Q: What does PBEsol on HSE06 bands with spin–orbit coupling give for ZrRu2Si (Fm-3m)?
A: The isotropically averaged electron mobility μe at 300 K is 58.41 cm² V⁻¹ s⁻¹, the μn (∥ stress, 300 K) is 58.41 cm² V⁻¹ s⁻¹ and the average μe perpendicular to the stress direction at T = 300 K is 58.41 cm² V⁻¹ s⁻¹.

Task: estimate the PBEsol result for AlPOS3 (P1) (remark: doubtful: two programs disagree under PBEsol).
Answer: mh* (harmonic average over directions) 1.383 m_0

Task: estimate the PET-OMat-S (machine-learned potential) result for Mn2InSbO6 (R3) (remark: not the ground state).
Answer: VRH shear modulus G 61.59 GPa, Young's modulus (Voigt–Reuss–Hill average) 162.0 GPa, elastic modulus C11 252.4 GPa, elastic modulus C12 124.0 GPa, elastic modulus C13 95.60 GPa and elastic modulus C33 195.3 GPa

Task: estimate the LDA result for Ta9Sn2Pb (C2/m).
Answer: formation energy 0.1 eV/atom

Task: estimate the PBEsol result for La5NaS8 (I-4) (remark: doubtful).
Answer: mh* (harmonic average over directions) 1.047 m_0

Task: estimate the PET-OMAD-S (machine-learned potential) result for Ca3CuAl3Sn2 (P-62m) (remark: without LO-TO splitting).
Answer: highest-frequency Γ mode without LO–TO splitting 302 cm-1

Q: What does GW (G0W0@HSE06) give for ZrSnPtSe6 (Cm)?
A: The calculated direct band gap is 1.727 eV.

Task: estimate the BEEF-vdW result for Y2Zn6Mg (P-3m1).
Answer: density of electronic states g(E) within roughly 0.2 eV on either side of the Fermi level 0.709 states/eV per atom

Task: estimate the PBEsol+DMFT result for CrSe2 (P-3m1).
Answer: largest persistent d-electron local moment in the paramagnet 2.741 Bohr magnetons and maximum short-time (τ = 0) d-shell moment 3.096 Bohr magnetons

Task: estimate the PBEsol result for Fe2Pt3Co (C2/m).
Answer: compression modulus 235 GPa

Q: What does SevenNet-0 (machine-learned potential) give for CdHfO3 (R-3)?
A: The lowest zone-centre optic mode frequency (negative when imaginary) is 93.20 cm-1.

Task: estimate the r²SCAN result for GeTiO4 (Cc) (on the lattice of GeSiO4) (remark: without LO-TO splitting).
Answer: highest-frequency Γ mode without LO–TO splitting 1024 cm-1

Q: What does AM05 give for ordered In0.6Al0.4P0.2As0.8 (R3m)?
A: The calculated direct band gap is 0.458 eV.

Q: What does SCAN+rVV10 give for In4GaAlAs6 (P3m1)?
A: The formation energy is -0.3 eV/atom.

Task: estimate the r²SCAN+SOC result for MgLaCuP2 (P3m1) (-1.6% biaxial strain in the (11-20) plane).
Answer: calculated direct band gap 1.380 eV

Task: estimate the PBEsol result for ordered Hg0.6Zn0.4Se (R3m).
Answer: formation energy -0.4 eV/atom